Calculated properties

Calculations on trigonal Nd-Cu-Al compound Nd₃CuAl₅ in P3̄m1 with DFT (r2SCAN) yield a mass per unit volume of 5.60 g/cm3, an energy above the convex hull of competing phases of 12 meV atom⁻¹ and an electronic density of states at the Fermi level N(E_F) of 0.49 per eV per atom.

Calculations on cubic Sc-Cu-Sn compound ScCu₄Sn in F4̄3m with DFT (r2SCAN) yield a mass per unit volume of 7.97 g/cm3, an energy above the convex hull of competing phases of 98 meV atom⁻¹, a cohesive energy E_c of 4.01 eV/atom and an electronic density of states at the Fermi level N(E_F) of 0.66 per eV per atom.

Calculations on luzonite Ga₃AlAs₄ in P4̄3m with r2SCAN+rVV10 yield a mass per unit volume of 4.93 g/cm3, an energy above the convex hull of competing phases of 3 meV atom⁻¹ and a cohesive energy E_c of 3.61 eV/atom.

Calculations on monoclinic potassium barium phosphide (KBaP₇) in P2₁/m with r2SCAN+rVV10 yield a mass per unit volume of 2.57 g/cm3, an energy above the convex hull of competing phases of 32 meV atom⁻¹ and a cohesive energy E_c of 3.65 eV/atom.

Calculations on rhombohedral Ba-Sc-Cu compound BaScCu₈ in R3̄m (spin-unpolarized) with DFT (r2SCAN) yield a mass per unit volume of 6.60 g/cm3, a cohesive energy E_c of 3.75 eV/atom and an electronic density of states at the Fermi level N(E_F) of 0.593 per eV per atom.

With DFT (r2SCAN), we obtain for rhombohedral lithium bismuth iodide (Li₃Bi₅I₁₂) in R3 a mass per unit volume of 5.12 g/cm3, an energy above the convex hull of competing phases of 36 meV atom⁻¹ and a cohesive energy E_c of 2.26 eV/atom.

Calculations on hexagonal W₂CO₂ in P6̄m2 with DFT (r2SCAN) yield a mass per unit volume of 12.05 g/cm3, an energy above the convex hull of competing phases of 33 meV atom⁻¹, a cohesive energy E_c of 7.15 eV/atom and an electronic density of states at the Fermi level N(E_F) of 0.08 per eV per atom.

With DFT (r2SCAN), we obtain for hexagonal rhodium silver germanide (Rh₆AgGe₄) in P6̄m2 a mass per unit volume of 10.21 g/cm3, a cohesive energy E_c of 5.07 eV/atom and an electronic density of states at the Fermi level N(E_F) of 0.594 per eV per atom.

Calculations on tetragonal lutetium nickel antimonide (Lu₅Ni₂Sb) in I4/mcm with DFT (r2SCAN) yield a mass per unit volume of 10.34 g/cm3, a cohesive energy E_c of 4.75 eV/atom and an electronic density of states at the Fermi level N(E_F) of 0.75 per eV per atom.

With DFT (r2SCAN), we obtain for Pt2AuGa in P2/m a mass per unit volume of 17.51 g/cm3, an energy above the convex hull of competing phases of 70 meV atom⁻¹, a cohesive energy E_c of 4.77 eV/atom and an electronic density of states at the Fermi level N(E_F) of 0.25 per eV per atom.

Calculations on cubic lithium radium barium hydride (Li₂RaBaH₆) in Fm3̄m with DFT (r2SCAN) yield a mass per unit volume of 4.76 g/cm3, an energy above the convex hull of competing phases of 3 meV atom⁻¹ and a cohesive energy E_c of 2.66 eV/atom.

In the lab, AuSn (P63/mmc) shows a density of 11.74 g/cm³ (δ, NiAs type). Calculations on δ-AuSn in P63/mmc with DFT (r2SCAN) yield a mass per unit volume of 11.39 g/cm3, an energy above the convex hull of competing phases of -43 meV atom⁻¹, a cohesive energy E_c of 3.47 eV/atom and an electronic density of states at the Fermi level N(E_F) of 0.32 per eV per atom.

With DFT (r2SCAN), we obtain for rhombohedral Y₆TeO₁₂ in R3̄ a mass per unit volume of 5.49 g/cm3, an energy above the convex hull of competing phases of -42 meV atom⁻¹ and a cohesive energy E_c of 6.62 eV/atom.

With DFT-PBE, we obtain for tetragonal calcium ruthenium silicide (CaRuSi) in P4/nmm a mass per unit volume of 4.62 g/cm3, an energy above the convex hull of competing phases of -55 meV atom⁻¹, a cohesive energy E_c of 5.06 eV/atom and an electronic density of states at the Fermi level N(E_F) of 0.35 per eV per atom.

Calculations on hexagonal LuHSe in P6̄m2 with r2SCAN+rVV10 yield a mass per unit volume of 9.24 g/cm3, an energy above the convex hull of competing phases of -110 meV atom⁻¹ and a cohesive energy E_c of 4.80 eV/atom.

Calculations on cubic Pd-Cd-Pb compound Pd₂CdPb in Fm3̄m with DFT (r2SCAN) yield a mass per unit volume of 11.95 g/cm3, an energy above the convex hull of competing phases of 62 meV atom⁻¹, a cohesive energy E_c of 3.33 eV/atom and an electronic density of states at the Fermi level N(E_F) of 0.31 per eV per atom.

With r2SCAN+rVV10, we obtain for Hf2As2S7 in Pm a mass per unit volume of 4.56 g/cm3, an energy above the convex hull of competing phases of 54 meV atom⁻¹ and a cohesive energy E_c of 4.74 eV/atom.

Calculations on ThSnTe3 in Pnma with r2SCAN+rVV10 yield a mass per unit volume of 7.14 g/cm3, an energy above the convex hull of competing phases of 17 meV atom⁻¹ and a cohesive energy E_c of 4.42 eV/atom.

Calculations on La2Cu2In in P4/mbm with DFT (r2SCAN) yield a mass per unit volume of 7.11 g/cm3, an energy above the convex hull of competing phases of 2 meV atom⁻¹, a cohesive energy E_c of 3.98 eV/atom and an electronic density of states at the Fermi level N(E_F) of 0.69 per eV per atom.

With DFT (r2SCAN), we obtain for Ho2Mo2C3 in C2/m a mass per unit volume of 9.05 g/cm3, an energy above the convex hull of competing phases of -59 meV atom⁻¹ and an electronic density of states at the Fermi level N(E_F) of 0.21 per eV per atom.

With DFT-PBE, we obtain for trigonal Cs-Li-Pt compound CsLi₃Pt₆ in P3̄1m a mass per unit volume of 10.90 g/cm3, an energy above the convex hull of competing phases of -36 meV atom⁻¹, a cohesive energy E_c of 4.36 eV/atom and an electronic density of states at the Fermi level N(E_F) of 0.31 per eV per atom.

With DFT (r2SCAN), we obtain for La2Rh2Ga in Cmce a mass per unit volume of 8.33 g/cm3, an energy above the convex hull of competing phases of 21 meV atom⁻¹, a cohesive energy E_c of 5.15 eV/atom and an electronic density of states at the Fermi level N(E_F) of 0.83 per eV per atom.

Calculations on tetragonal La-Mg-Ir-Sn compound LaMgIrSn₂ in P4/nmm with DFT (r2SCAN) yield a mass per unit volume of 8.08 g/cm3, an energy above the convex hull of competing phases of 2 meV atom⁻¹, a cohesive energy E_c of 4.54 eV/atom and an electronic density of states at the Fermi level N(E_F) of 0.38 per eV per atom.

Calculations on Sr2Rh5B4 in Fmmm with DFT (r2SCAN) yield a mass per unit volume of 7.76 g/cm3, an energy above the convex hull of competing phases of 1 meV atom⁻¹, a cohesive energy E_c of 5.69 eV/atom and an electronic density of states at the Fermi level N(E_F) of 0.41 per eV per atom.

Calculations on tetragonal neptunium rhodium germanide (NpRh₂Ge₂) in I4/mmm with DFT (r2SCAN) yield a mass per unit volume of 10.91 g/cm3, an energy above the convex hull of competing phases of -68 meV atom⁻¹, a cohesive energy E_c of 5.43 eV/atom and an electronic density of states at the Fermi level N(E_F) of 0.45 per eV per atom.

With r2SCAN+rVV10, we obtain for rhombohedral rubidium yttrium oxide (RbYO₂) in R3̄m a mass per unit volume of 5.08 g/cm3, an energy above the convex hull of competing phases of -133 meV atom⁻¹ and a cohesive energy E_c of 5.74 eV/atom.

Calculations on hexagonal Ce-Zr-Re compound CeZrRe₄ in P6₃mc with DFT-PBE yield a mass per unit volume of 14.67 g/cm3, a cohesive energy E_c of 7.14 eV/atom and an electronic density of states at the Fermi level N(E_F) of 1.27 per eV per atom.

With optB86b-vdW, we obtain for rhombohedral Sc₂CBr₂ in R3̄m a mass per unit volume of 4.40 g/cm3 and an energy above the convex hull of competing phases of -40 meV atom⁻¹.

With DFT (r2SCAN), we obtain for tetragonal Ir-Pd-Pt compound Ir₂PdPt₂ in I4/mmm a mass per unit volume of 19.81 g/cm3, a cohesive energy E_c of 5.95 eV/atom and an electronic density of states at the Fermi level N(E_F) of 1.033 per eV per atom.

With DFT-PBEsol, we obtain for Co5Ni3Si4 in Pm a mass per unit volume of 7.78 g/cm3 and an electronic density of states at the Fermi level N(E_F) of 0.83 per eV per atom.

Calculations on tetragonal thorium copper silicide (ThCu₂Si₂) in I4/mmm with DFT (r2SCAN) yield a mass per unit volume of 8.35 g/cm3, an energy above the convex hull of competing phases of -77 meV atom⁻¹, a cohesive energy E_c of 5.21 eV/atom and an electronic density of states at the Fermi level N(E_F) of 0.27 per eV per atom.

Calculations on tetragonal YOBr in P4/nmm with r2SCAN+rVV10 yield a mass per unit volume of 5.08 g/cm3, an energy above the convex hull of competing phases of -109 meV atom⁻¹ and a cohesive energy E_c of 6.16 eV/atom.